{"compound": "CuInGa5", "space_group": "P4/mmm", "method": "DFT (r2SCAN)", "electric field gradient Vzz at Cu [×10²¹ V/m²]": -0.12, "copper electric field gradient (EFG) asymmetry parameter": 0.00, "Cu quadrupolar coupling constant CQ (absolute value) [MHz]": 0.631, "highest Cu NQR frequency [MHz]": 0.316, "electric field gradient Vzz at In [×10²¹ V/m²]": 6.80, "indium electric field gradient (EFG) asymmetry parameter": 0.00}
{"compound": "tetragonal GeRh4Sn3Sr2", "space_group": "P-4m2", "method": "hybrid DFT (HSE06)", "calculated bandgap [eV]": 0.0}
{"compound": "orthorhombic AuBa2Pd2", "space_group": "Immm", "method": "DFT (r2SCAN)", "ε″ (interband, 3 eV)": 9.3, "ε″ (interband, 5 eV)": 6.5}
{"compound": "trigonal Ag2MnS6Ti2", "space_group": "P-31m", "method": "DFT (r2SCAN)", "electron mass m* in the basal (ab) plane [m₀]": 1.5, "electron effective mass me* along the c direction [m₀]": 0.97}
{"compound": "tetragonal CFeLa2Zn", "space_group": "P4/mmm", "method": "DFT (r2SCAN)", "partial DOS of La 5d states at EF per eV and La atom": 0.87, "partial DOS of La 4f states at EF per eV and La atom": 0.098, "partial DOS of Fe 3d states at EF per eV and Fe atom": 0.64, "partial DOS of Zn 3d states at EF per eV and Zn atom": 0.011, "partial DOS of C 2p states at EF per eV and C atom": 0.14}
{"compound": "triclinic C28H26CuN4O6", "space_group": "P-1", "method": "r²SCAN+rVV10 shifted to the HSE06 gap", "static refractive index n(0)": 1.75, "optical permittivity ε_opt": 3.07, "real refractive index (589 nm)": 1.79, "long-wavelength Δn": 0.375, "589 nm birefringence": 0.423, "Abbe number Vd": 26}
{"compound": "tetragonal BaPt2Si4", "space_group": "I4/mmm", "method": "DFT (r2SCAN)", "number of 5p electrons per barium atom in filled states": 6.0, "centre of gravity of the occupied Ba 5p states with respect to the Fermi energy [eV]": -13.53, "number of 5d electrons per platinum atom in filled states": 9.0, "centre of gravity of the occupied Pt 5d states with respect to the Fermi energy [eV]": -4.18, "number of 3p electrons per silicon atom in filled states": 2.9, "centre of gravity of the occupied Si 3p states with respect to the Fermi energy [eV]": -3.63}
{"compound": "orthorhombic Au2PtY", "space_group": "Cmcm", "method": "DFT (r2SCAN)", "400–700 nm absorption cross section per volume of a sphere in water in the small-particle limit [μm²/μm³]": 17, "700–1350 nm absorption cross section per volume of a sphere in water in the small-particle limit [μm²/μm³]": 5.2}
{"compound": "monoclinic Cs3InS3", "space_group": "C2/m", "method": "r²SCAN+rVV10", "electron density-of-states effective mass [m₀]": 0.36, "conduction band effective density of states Nc at 300 K [per cm³]": 5.5e+18, "energy difference between the first and second conduction bands [eV]": 0.90, "hole effective mass [m₀]": 7.9, "density of states effective mass of holes [m₀]": 7.4, "effective density of states at the valence band edge at 300 K [per cm³]": 5e+20}
{"compound": "tetragonal Pt5Rh4", "space_group": "I4/mmm", "method": "DFT (r2SCAN)", "shortest Pt–Pt distance [angstrom]": 2.72, "Rh–Pt nearest-neighbor distance [angstrom]": 2.74}
{"compound": "Li2ZrGeTe4", "space_group": "P2/m", "method": "r²SCAN+rVV10", "ΔHf [eV per atom]": -0.8}
{"compound": "monoclinic La2N6PuU", "space_group": "P2_1/c", "method": "hybrid DFT (HSE06)", "calculated bandgap [eV]": 1.9}
{"compound": "hexagonal HfY", "space_group": "P-6m2", "method": "DFT (r2SCAN)", "⟨V_Bader⟩(Y) [Å3]": 19.9, "⟨V_Bader⟩(Hf) [Å3]": 33.4}
{"compound": "rhombohedral Ag2IO6Y", "space_group": "R-3", "method": "DFT (r2SCAN)", "number of 2p electrons per oxygen atom in filled states": 5.0, "DOS-weighted average of E − E_VBM over occupied O 2p states [eV]": -3.11}
{"compound": "tetragonal Ni12VZn3", "space_group": "P4/mmm", "method": "DFT (r2SCAN)", "number of 3d electrons per vanadium atom in filled states": 4.0, "centre of gravity of the occupied V 3d states with respect to the Fermi energy [eV]": -2.78, "number of 3d electrons per nickel atom in filled states": 8.9, "centre of gravity of the occupied Ni 3d states with respect to the Fermi energy [eV]": -1.99, "number of 3d electrons per zinc atom in filled states": 10, "centre of gravity of the occupied Zn 3d states with respect to the Fermi energy [eV]": -7.25}
{"compound": "monoclinic RaSe2Te", "space_group": "Pm", "method": "r²SCAN+rVV10", "unscreened free-carrier plasma energy ħω_p [eV]": 1.68, "lowest principal unscreened plasma frequency [eV]": 0.22, "lowest plasmon energy [eV]": 12.23, "solar-weighted absorptance of an optically thick sample [%]": 60, "T_lum (film thickness 10 nm) [%]": 61, "energy width ΔE of the hyperbolic window [eV]": 0.52}
{"compound": "monoclinic GaGe4Ni2Y4", "space_group": "C2/m", "method": "DFT (r2SCAN)", "single-crystal elastic constant C11 [GPa]": 168, "single-crystal elastic constant C12 [GPa]": 76.8, "single-crystal elastic constant C13 [GPa]": 40.0, "single-crystal elastic constant C22 [GPa]": 184, "single-crystal elastic constant C23 [GPa]": 54.4, "single-crystal elastic constant C33 [GPa]": 174}
{"compound": "tetragonal LiNd5Se8", "space_group": "I-4", "method": "r²SCAN+rVV10 shifted to the HSE06 gap", "ordinary index no at 589 nm (E ⊥ c)": 3.18, "refractive index along the c axis at 589 nm": 3.21}
{"compound": "YMn2Si2", "space_group": "I4/mmm", "method": "DFT (r2SCAN)", "remark": "metallic, and in good metals electrons carry most of the heat", "electronic thermal conductivity at 300 K from the Wiedemann–Franz law (PBEsol) [W m-1 K-1]": 24, "Pugh's ductility index (B/G)": 1.43, "longitudinal acoustic velocity [km/s]": 6.80, "vt [km/s]": 4.09, "average acoustic velocity [km/s]": 4.53, "T_Debye [K]": 537, "lower limit of lattice thermal conductivity [W m-1 K-1]": 1.3}
{"compound": "tetragonal CoGa2Ta", "space_group": "P4/mmm", "method": "DFT (r2SCAN)", "ε1 at 633 nm": -1.6, "imaginary dielectric function ε2(633 nm)": 21}
{"compound": "AgCuFeO4", "space_group": "C2/m", "method": "r²SCAN+U", "energy above hull (E_hull) [meV/atom]": 104, "crystallographic density Dx [g/cm3]": 5.91}
{"compound": "monoclinic C13H13NO2S", "space_group": "P2_1", "method": "r²SCAN+rVV10", "calculated bandgap [eV]": 2.5}
{"compound": "trigonal Fe2NiO9Sr3", "space_group": "P-3m1", "method": "r²SCAN+U", "⟨V_Bader⟩(Sr) [Å3]": 14.9, "⟨V_Bader⟩(Ni) [Å3]": 7.3, "⟨V_Bader⟩(Fe) [Å3]": 6.4, "⟨V_Bader⟩(O) [Å3]": 11.5}
{"compound": "antiperovskite Er3InN", "method": "DFT (r2SCAN)", "K0 [GPa]": 100}
{"compound": "trigonal AgF6IrMg", "space_group": "P-31c", "method": "DFT (r2SCAN)", "electric field gradient Vzz at F [×10²¹ V/m²]": 13.8, "fluorine electric field gradient (EFG) asymmetry parameter": 0.51}
{"compound": "orthorhombic AgSe4SnTe", "space_group": "Imma", "method": "r²SCAN+rVV10", "ΔHf [eV per atom]": -0.1}
{"compound": "Ca2InBi2", "space_group": "P63/mmc", "method": "r²SCAN+rVV10", "ε″ (interband, 3 eV)": 14, "ε″ (interband, 5 eV)": 6.0}
{"compound": "orthorhombic Ag5Sc6Sn", "space_group": "Immm", "method": "DFT (r2SCAN)", "unscreened free-carrier plasma energy ħω_p [eV]": 3.63, "lowest principal unscreened plasma frequency [eV]": 2.99, "lowest plasmon energy [eV]": 11.38, "plasmonic quality factor −ε1/ε2 at 633 nm": 0.06, "solar-weighted absorptance of an optically thick sample [%]": 47, "T_lum (film thickness 10 nm) [%]": 42}
{"compound": "post-perovskite F3NaZn", "space_group": "Cmcm", "method": "DFT (r2SCAN)", "energy above hull (E_hull) [meV/atom]": 13, "E_coh [eV per atom]": 3.79, "crystallographic density Dx [g/cm3]": 4.28}
{"compound": "Ni8GaAs2", "space_group": "Immm", "method": "DFT (r2SCAN)", "ρλ along the worst axis [×10⁻¹⁶ Ω m²]": 18.6}
{"compound": "orthorhombic AgMg2Sn2", "space_group": "Cmmm", "method": "DFT (r2SCAN)", "Mg–Ag nearest-neighbor distance [angstrom]": 2.86, "Mg–Sn nearest-neighbor distance [angstrom]": 3.16}
{"compound": "monoclinic Br6PbRb2Tl2", "space_group": "C2/m", "method": "r²SCAN+rVV10", "DOS-weighted average of E − E_VBM over occupied Pb 6s states [eV]": -6.51, "number of 6p electrons per lead atom in filled states": 1.4, "number of 4p electrons per bromine atom in filled states": 5.5, "DOS-weighted average of E − E_VBM over occupied Br 4p states [eV]": -1.57}